DFT results

wurtzite GaN doped with 8.33% B on the cation sites, (0001) epitaxial film, -3% biaxial strain, alloy modeled by one Ga$_{44}$B$_{4}$N$_{48}$ SQS, polarization reversal of 48 formula units along the lowest path found without constraints by r²SCAN+rVV10 => volume per cation site (TS) 21.16 Å3, axial ratio c/a of the saddle-point configuration 1.755, computed bandgap energy (at the transition state) 2.5 eV
Gd-doped polar orthorhombic HfO$_{2}$ (Pca2₁) with Gd on 12.5% of cation sites and charge-compensating vacancies on 3.12% of O sites, zero pressure, one Hf$_{28}$Gd$_{4}$O$_{62}$ SQS by r²SCAN+rVV10 => volume per cation 34.06 Å3, average anion off-centering along the polar direction, relative to the fluorite sites 0.244 Å
Hf$_{0.5}$Zr$_{0.5}$O$_{2}$:(La,Nb) in the polar Pca2₁ phase, on 12.5% and 12.5% of cation sites respectively, zero external stress, one special quasi-random Hf$_{12}$Zr$_{12}$La$_{4}$Nb$_{4}$O$_{64}$ cell, domain-wall-free switching with interchange of the spacer and polar layers by r²SCAN+rVV10 => volume per cation site (TS) 35.09 Å3, computed bandgap energy (at the transition state) 3.6 eV
non-polar orthorhombic (Pbcn) Hf0.5Zr0.5O2 with Al on 3.12% of the cation sites and F on 1.56% of the anion sites, stress-free, one quasi-random Zr16Hf15AlO63F cell by r²SCAN+rVV10 => volume per cation 36.35 Å3
In-doped rocksalt AlN with 33.3% of the cation sites substituted, zero pressure, one Al$_{32}$In$_{16}$N$_{48}$ SQS by r²SCAN+rVV10 => volume per cation 19.63 Å3
polar orthorhombic (Pca21) ZrO2 with Si on 3.12% of the cation sites and uncompensated vacancies on 1.56% of the O sites, stress-free, one quasi-random Zr31SiO63 cell by r²SCAN+rVV10 => volume per cation 33.59 Å3, average anion off-centering along the polar direction, relative to the fluorite sites 0.275 Å
orthorhombic Pca2_1 HfO$_{2}$:Sc (6.25% of cation sites) with compensating vacancies on 1.56% and additional uncompensated vacancies on 1.56% of the O sites, zero stress, single Hf$_{30}$Sc$_{2}$O$_{62}$ SQS, lowest-energy unconstrained switching path found, 32 f.u. reversed by r²SCAN+rVV10 => volume per cation site (TS) 32.74 Å3, computed bandgap energy (at the transition state) 1.8 eV
h-BN-like ZnO with 16.7% Mg substitution on the cation sublattice, layers constrained to be planar, ε$_{xx}$ = ε$_{yy}$ = -2% referred to the wurtzite phase's (0001) plane, one SQS realization, Zn$_{40}$Mg$_{8}$O$_{48}$ by r²SCAN+rVV10 => volume per cation 22.26 Å3, axial ratio 1.618, σ$_{∥}$ (mean in-plane stress, tensile positive) -22.0 GPa
ZrO$_{2}$:Ge (antipolar Pbca, 12.5% of cation sites, adjacent cation planes ⊥ polar-phase b filled sequentially), Zr$_{28}$Ge$_{4}$O$_{64}$ periodic cell, no epitaxial constraint, relaxed lattice by r²SCAN+rVV10 => volume per cation 33.08 Å3
ZrO$_{2}$, polar orthorhombic Pca21 structure, O sublattice 1.56% vacant with no charge compensation, (001) thin film biaxially strained by +2%, Zr$_{32}$O$_{63}$ simulation cell by r²SCAN+rVV10 => volume per cation 34.79 Å3, average anion off-centering along the polar direction, relative to the fluorite sites 0.275 Å, σ$_{∥}$ (mean in-plane stress, tensile positive) 8.0 GPa
wurtzite Al$_{0.75}$Sc$_{0.25}$N doped with 16.7% La on the cation sites, (0001) epitaxial film, +1% biaxial strain, alloy modeled by one Al$_{28}$Sc$_{12}$La$_{8}$N$_{48}$ SQS, polarization reversal of 48 formula units along the lowest path found without constraints by r²SCAN+rVV10 => volume per cation site (TS) 26.17 Å3, axial ratio c/a of the saddle-point configuration 1.541, computed bandgap energy (at the transition state) 2.4 eV
Sn-doped wurtzite Zn$_{0.67}$Mg$_{0.33}$O with Sn on 2.08% of cation sites and charge-compensating vacancies on 2.08% of cation sites, no applied stress, one quasirandom Zn$_{30}$Mg$_{16}$SnO$_{48}$ supercell, single-domain homogeneous reversal by way of the h-BN-type structure by r²SCAN+rVV10 => volume per cation site (TS) 22.75 Å3, axial ratio c/a of the saddle-point configuration 1.359, computed bandgap energy (at the transition state) 2.1 eV
Sr-doped polar orthorhombic ZrO$_{2}$ (Pca2₁) with Sr on 3.12% of cation sites and charge-compensating vacancies on 1.56% of O sites, film orientation (001), biaxial strain -1%, one Zr$_{31}$SrO$_{63}$ SQS, switching path: uniform, via tetragonal by r²SCAN+rVV10 => volume per cation site (TS) 33.74 Å3, computed bandgap energy (at the transition state) 4.2 eV
t-phase HfO$_{2}$ (P42/nmc) with 3.12% Ca (cation-site basis) and 1.56% compensating O vacancies (O-site basis), polar-phase (111) in-plane lattice, ε$_{∥}$ = +2%, this phase in its lowest-energy epitaxial orientation, single quasirandom Hf$_{31}$CaO$_{63}$ supercell by r²SCAN+rVV10 (remark: the tetragonal cell is distorted, and is tetragonal only on average) => volume per cation 33.65 Å3, σ$_{∥}$ (mean in-plane stress, tensile positive) 2.6 GPa
polar orthorhombic (Pca21) ZrO2 with Ta on 12.5% of the cation sites and N on 6.25% of the anion sites, stress-free, one quasi-random Zr28Ta4O60N4 cell, lowest unconstrained path found for polarization reversal in 32 formula units by r²SCAN+rVV10 => volume per cation site (TS) 33.75 Å3, computed bandgap energy (at the transition state) 3.8 eV
Y-substituted Al$_{0.83}$Sc$_{0.17}$N in the zinc blende structure, with an Y cation site fraction of 16.7%, zero pressure, one Al$_{32}$Sc$_{8}$Y$_{8}$N$_{48}$ SQS by r²SCAN+rVV10 => volume per cation 24.22 Å3